Compound, Case, Functional, Remark, Minimum bond distance r_min(Nb–Cl) [Å], Nb-Cl bond length (max) [Å], Shortest Nb–Rh_surf bond distance [Å], d_max(Nb–Rh) to the surface [Å], Height h above the top non-H atom of the adsorbate-free slab [Å]
bare Rh(111), "Nb atom (in Cl4Nb; bonded to 4 Cl, and to 3 Rh of the surface) of reacted NbCl5 (split into Cl4Nb (on Rh) and Cl (on Rh)), coverage 1.01 per nm²", r²SCAN+rVV10, other products may be lower, 2.32, 2.48, 2.30, 2.96, 2.2